Calculated properties

[r2SCAN] Ru₂B (P-6m2, no. 187), (10-10) facet: surface energy per unit area = 2.84 J m-2